Task: estimate the PBEsol result for interstitial N at the asymmetric 52.2° grain boundary (3 -4 0)/(2 -11 10) (Σ75) in bcc Mo (site ranked 2 of 147 from the most stable by a learned potential, 0.67 solute atoms per nm²) (remark: not checked against measurements).
Answer: segregation energy from its most stable site in bulk Mo (negative if bound) -2.01 eV